First-principles data

B2GP-PLYP-D3(BJ)//ωB97X-D3(BJ) predicts that gaseous ZnMe(iPr) (name: isopropyl(methyl)zinc) (remark: not checked against measurements) has an adiabatic ionization energy of 8.00 eV.

PBE0-D3(BJ)//ωB97X-D3(BJ) predicts that gaseous GaMe2(NEt2) (name: (diethylamido)dimethylgallium) (remark: not checked against measurements) has an adiabatic ionization energy of 7.10 eV.

B2GP-PLYP-D3(BJ)//ωB97X-D3(BJ) predicts that gaseous WF5(OEt) (name: ethoxopentafluorotungsten) (remark: not checked against measurements; the ion is at best metastable) has an adiabatic ionization energy of 10.95 eV.

r2SCAN-D4//ωB97X-D3(BJ) gives gaseous B(NH2)3 (name: triaminoborane) (remark: not checked against measurements) an adiabatic ionization energy of 8.57 eV.

ωB97M-V//ωB97X-D3(BJ) predicts that gaseous B(GeH3)Cl (name: chloro(germyl)boron) (remark: not checked against measurements) has an adiabatic ionization energy of 6.69 eV.

ωB97M-V//ωB97X-D3(BJ) predicts that gaseous GaFCl2 (name: dichlorofluorogallium) (remark: not checked against measurements) has an adiabatic ionization energy of 11.70 eV, an electron affinity (vertical) of 0.47 eV, an EA_ad of 1.89 eV and a vertical detachment energy (VDE) of the anion of 3.23 eV.

ωB97M-V//ωB97X-D3(BJ) gives gaseous TaCl5(NH3) (name: amminepentachlorotantalum) (remark: not checked against measurements) an adiabatic ionization energy of 9.79 eV, an electron affinity (vertical) of 2.12 eV, an EA_ad of 2.44 eV and a vertical detachment energy (VDE) of the anion of 2.72 eV.

PBE0-D3(BJ)//ωB97X-D3(BJ) gives gaseous CrO2 (name: chromium dioxide) (remark: the double hybrid and the other functionals disagree) an adiabatic ionization energy of 9.90 eV.

r2SCAN-D4//ωB97X-D3(BJ) gives gaseous 4-FC6H4NH2 (name: 4-fluoroaniline) an adiabatic ionization energy of 7.44 eV.

ωB97M-V//ωB97X-D3(BJ) gives gaseous Ti(O)H2 (name: dihydridooxotitanium) (remark: not checked against measurements; unsure, as CCSD(T) disagrees) an adiabatic ionization potential with rearrangement of the cation of 7.00 eV.

B2GP-PLYP-D3(BJ)//ωB97X-D3(BJ) gives gaseous RuHF (name: fluorohydridoruthenium) (remark: not checked against measurements; a ground state's spin is unsure) an adiabatic ionization energy of 8.94 eV, an electron affinity (vertical) of 1.80 eV and an EA_ad of 1.92 eV.

B2GP-PLYP-D3(BJ)//ωB97X-D3(BJ) predicts that gaseous SiHClI (name: chloroiodosilyl radical) has an adiabatic ionization energy of 7.52 eV.

B2GP-PLYP-D3(BJ)//ωB97X-D3(BJ) gives gaseous CH2=CF (name: 1-fluorovinyl radical) an adiabatic ionization energy of 8.77 eV and an EA_ad of 1.45 eV.

ωB97M-V//ωB97X-D3(BJ) predicts that gaseous CHF2 (name: difluoromethyl radical) has an adiabatic ionization energy of 8.59 eV and an EA_ad of 0.75 eV.

r2SCAN-D4//ωB97X-D3(BJ) gives gaseous OMCTS (name: octamethylcyclotetrasiloxane) an adiabatic ionization energy of 8.66 eV.

PBE0-D3(BJ)//ωB97X-D3(BJ) predicts that gaseous P2H4 (name: diphosphane) (remark: not checked against measurements) has an adiabatic ionization energy of 8.63 eV.

ωB97M-V//ωB97X-D3(BJ) predicts that gaseous GaMe2(NSi2H6) (name: (disilylamido)dimethylgallium) (remark: not checked against measurements) has an adiabatic ionization energy of 8.55 eV, an EA_ad of 0.32 eV and a vertical detachment energy (VDE) of the anion of 1.39 eV.

B2GP-PLYP-D3(BJ)//ωB97X-D3(BJ) predicts that gaseous BH2(tBu) (name: (tert-butyl)borane) (remark: not checked against measurements) has an adiabatic ionization potential with rearrangement of the cation of 9.14 eV.

PBE0-D3(BJ)//ωB97X-D3(BJ) predicts that gaseous Pt(CO)2(OH2) (name: aquadicarbonylplatinum) (remark: not checked against measurements; a structure keeps a stray imaginary mode) has an adiabatic ionization energy of 7.93 eV.

PBE0-D3(BJ)//ωB97X-D3(BJ) predicts that gaseous AlCl(NH2)2 (name: diamidochloroaluminium) (remark: not checked against measurements) has an adiabatic ionization energy of 9.25 eV.

PBE0-D3(BJ)//ωB97X-D3(BJ) predicts that gaseous ZrBr2 (name: zirconium dibromide) (remark: not checked against measurements) has an adiabatic ionization energy of 7.12 eV and an electron affinity (vertical) of 1.28 eV.

ωB97M-V//ωB97X-D3(BJ) predicts that gaseous BCl2(py) (name: dichloro(pyridine)boron) (remark: not checked against measurements) has an adiabatic ionization energy of 6.01 eV.

r2SCAN-D4//ωB97X-D3(BJ) predicts that gaseous NiOI (name: iodooxonickel) (remark: not checked against measurements; lacks the spin-orbit correction) has an adiabatic ionization potential with rearrangement of the cation of 9.72 eV.

ωB97M-V//ωB97X-D3(BJ) gives gaseous Ru(O)H (name: hydridooxoruthenium) (remark: not checked against measurements; a ground state's spin is unsure) an adiabatic ionization energy of 9.02 eV, an EA_ad of 1.38 eV and a vertical detachment energy (VDE) of the anion of 1.40 eV.